Calculated properties

At the r2SCAN level, ordered MgSe0.125Te0.875 [Pmm2] (+1.5% [010] uniaxial strain) shows a volume of 33 Å³/atom.
According to revM11, Rb2SrZn2S4 [C2/m] (using the Rb2CaZn2S4 cell parameters) has a calculated band gap of 8.3 eV.
According to PET-OMAD-S (machine-learned potential), Pb3HgS4 [P1] has a shear modulus (Hill average) of 18.89 GPa, a Young's modulus (Hill average) of 49.16 GPa, a Poisson's ratio (Hill average) of 0.301, a longitudinal speed of sound in a polycrystal of 2.917 km/s, a transverse speed of sound in a polycrystal of 1.556 km/s and an elastic Debye temperature of 176.3 K.
At the MACE-MPA-0 (machine-learned potential) level, Ti2Ni3 [Cmcm] (+2% uniaxial strain along [100]) shows an energy relative to the unstrained cell of 2.190 meV/atom and a uniaxial stress, positive in tension of 2.660 GPa.
According to HSE06, SnCl2F [I4/mmm] has a calculated smallest direct gap of 3.223 eV.
According to PET-OMat-S (machine-learned potential), CaBe2Ge2-type YIr2Si2 (+2.4% [001] uniaxial strain, lateral dimensions fixed) has an energy relative to the unstrained cell of 7.772 meV/atom and a uniaxial stress, positive in tension of 5.974 GPa.
According to PET-OMAD-S (machine-learned potential), Hf2In2C [R-3m] has an energy of formation of -0.6 eV/atom.
According to r2SCAN+D3(BJ), C4OS5 [Pc] (at a pressure of 2 GPa) has a mean electron mass of 1.51 m_e.
According to SCAN+rVV10, SrCu4Ge3 [P4/mmm] (remark: doubtful: it includes the strain energy of another functional's geometry) has an energy of formation of -0.2 eV/atom.
At the PET-OMAD-S (machine-learned potential) level, Ag12Zn3Sn [P4/mmm] (remark: without LO-TO splitting) shows a top optical phonon of 177 cm-1.
According to MACE-MPA-0 (machine-learned potential), ordered LaCuZn0.5Cd0.5 [P-3m1] (remark: without LO-TO splitting) has a top optical phonon of 142 cm-1.
At the SevenNet-0 (machine-learned potential) level, TlSbF4 [C2] (remark: doubtful: it relaxed to a cell whose proportions differ from the given one's by over 8%; without LO-TO splitting) shows a top optical phonon of 465 cm-1.
At the HSE06 level, Ag2HfSeO6 [R3] shows a volume of 13 Å³/atom.
According to MS-PBEl, C10F8N2 [P21/c] (remark: doubtful: it includes the strain energy of another functional's geometry) has an energy of formation of -0.5 eV/atom.
At the MACE-MPA-0 (machine-learned potential) level, Pb2ZnMoO6 [I4/m] shows a lowest optical phonon at the zone centre (negative if imaginary) of -71.98 cm⁻¹.
According to PBEsol+DMFT, manganese disulfide (MnS2) [R-3m] has a largest lasting moment of a d shell in the paramagnet of 2.815 μB and a largest instantaneous moment of a d shell of 3.107 μB.
According to PBEsol, LiAg2TaSe4 [P-42m] (remark: without LO-TO splitting) has a top optical phonon of 398 cm-1.
At the TPSSh level, Mg6Te5Se [C2/m] shows a calculated band gap of 1.3 eV.
According to r2SCAN, VWTa2C4 [R-3m] has an energy of formation of -0.4 eV/atom.
At the optB88-vdW level, BiGa2AlN4 [Ama2] (remark: doubtful: it includes the strain energy of another functional's geometry) shows an energy relative to the I-4 order of 2.387 meV/atom.
At the LDA level, RhCo7 [Fm-3m] shows an energy of formation of 0.1 eV/atom.
At the r2SCAN+D3(BJ) level, CBr4N2S3 [Pna21] (at a pressure of 3 GPa) shows a longest distance from Br to its first shell of neighbours of 2.655 Å and a change in volume of -13.60 %.
According to LDA, W4Se5Te3 [P3m1] (remark: doubtful: the gap is so narrow that the bands may be crossed or inverted) has a calculated smallest direct gap of 0.507 eV.
According to LDA, BaPtTeS6 [P-31c] (remark: doubtful: it includes the strain energy of another functional's geometry) has an energy relative to the P312 order of 0.318 meV/atom.
According to HSE06, Ba3SrSi2O8 [Amm2] has a calculated smallest direct gap of 4.990 eV.
At the N12-SX level, Al3B5P5As3 [P3m1] shows a calculated smallest direct gap of 1.085 eV.
According to vdW-DF2, La3Li2Sn2 [Immm] (-2.4% biaxial strain in the (001) plane) has a density of states within about 0.2 eV of the Fermi level of 1.022 states/eV per atom.
According to r2SCAN+rVV10, ordered Ta0.5Nb0.5RuCo [Imm2] has an energy of formation of -0.1 eV/atom.
According to PBEsol, Ca2Ni2O5 [P4/mmm] (+1.2% biaxial strain parallel to (110)) has a volume of 11 Å³/atom.
According to rVV10, C4H5Br3O3 [P-1] (at 6 GPa) (remark: doubtful) has a hole mass (harmonic mean over directions) of 2.029 m_e.
At the r2SCAN level, Co4Cu [I4/m] (using the Ir4Cu cell parameters) shows a density of states within about 0.2 eV of the Fermi level of 0.936 states/eV per atom, a spin polarisation near the Fermi level of -70.38 % and a largest spin moment on one atom of 2.060 μB.
According to WC, Ti5Co4Al [P4/mmm] (-1% biaxial strain in the (110) plane) (remark: doubtful) has a density of states within about 0.2 eV of the Fermi level of 1.011 states/eV per atom and a spin polarisation near the Fermi level of 10.11 %.